DFT results

Al4BaO7 in C2/c (+1.2% uniaxial strain along [001]) was studied in r2SCAN-L, where its calculated VBM–CBM gap equals 4.06 eV.